DFT results

| Formula | Symmetry | System | Method | Remark | Result |
|---|---|---|---|---|---|
| orthorhombic TiSi2 (titanium disilicide) | Fddd | Ti_i, lattice parameters ordered a < b < c | r2SCAN meta-GGA | not checked against measurements | migration volume (along c) 1.4 Å³; Vineyard attempt frequency (along c) 30 THz; magnitude of the saddle's imaginary frequency (along c) 2.1 THz |
| intermediate in the aqueous cleavage of the Si-O bond of Si(CH3)(OH)2-OSi(OH)3 (a cluster model of a low-k organosilicate) by OH⁻ | - | 3 further explicit waters, etchant at 1 mol/L, associative path; at this point: adduct | ωB97M-V/SMD//B3LYP-D4 | - | Si-O Wiberg bond order (bond to the leaving group) 0.48; intrinsic atomic orbital charge on the central Si 1.78 e; intrinsic atomic orbital charge on the leaving O -1.02 e |
| glassy phosphosilicate network of composition Si32P4O74 with 0.125 P atoms per Si | - | reaction Si-O + HF → Si-F + H-O of one molecule with one Si-O bond, single reaction site picked for a low TS: breaking bond 1.62 Å, first shell of attacked Si 4 O, first shell of leaving O 2 Si, angle at leaving atom 132° | r²SCAN on r²SCAN+rVV10 geometries | the same calculation in r2SCAN+rVV10 missed its lab check on reaction energies; the glass is a bond-switching model | reaction energy (from the free gas and the empty glass, negative if favourable) -0.47 eV |
| gas-phase addition reaction of MoO2Cl2 with HCl giving MoO(OH)Cl3 | - | - | transition-state theory with Eckart tunneling on CCSD(T)//ωB97X-D3(BJ) | not checked against measurements; part of the path wasn't followed, so the barrier may be higher; may be far slower at low pressure; its basis overbinds saddles with such heavy atoms, so the barrier is probably too low | log10 of the rate constant in cm³ molecule⁻¹ s⁻¹ (100 °C, high-pressure limit) -23.5; log10 of the rate constant in cm³ molecule⁻¹ s⁻¹ (200 °C, high-pressure limit) -21.4; log10 of the rate constant in cm³ molecule⁻¹ s⁻¹ (300 °C, high-pressure limit) -20.0; log10 of the rate constant in cm³ molecule⁻¹ s⁻¹ (400 °C, high-pressure limit) -18.9 |
| loss of one H atom from adsorbed CH3C(CH2)NH2 to the surface, forming CH3C(CH)NH2* and H*, on Si-terminated CoSi2(111) | - | - | r²SCAN+rVV10//rev-vdW-DF2 | not checked against measurements | reaction energy (each species adsorbed separately) -0.23 eV |
| orthorhombic RhSi (rhodium silicide) | Pnma | Cu_Rh | DFT (PBEsol) | not checked against measurements | formation energy relative to that of Cu's most stable site (extreme Rh-rich limit, where a native defect costs no energy) 2.49 eV; formation energy relative to that of Cu's most stable site (extreme Si-rich limit, where a native defect costs no energy) 0.00 eV; formation energy relative to that of Cu's most stable site (chemical potentials midway between their two extremes) 0.00 eV |
| Si(ads) on the MnP-type NiSi(010) surface (Ni/Si termination) | - | non-reconstructed surface | RPBE + transition-state theory with r²SCAN vibrations | the same calculation in r2SCAN missed its lab check on pure metals' adatoms; its lowest form is Si on Ni's site plus Ni adatom; this ideal face wouldn't be stable in equilibrium | log10 of the defect's own diffusion coefficient in cm²/s at 300 °C (across [100]) -8.7 |
| bilayer SnSe2 (antiparallel, AbC AcB stacking) | - | under 4 GPa of vertical compressive stress, atomic planes lettered upward, capitals mark anions | HSE06 on r²SCAN+rVV10 geometries | not checked against measurements | mean electrostatic potential at the upper layer's atoms minus the lower's 49.3 mV |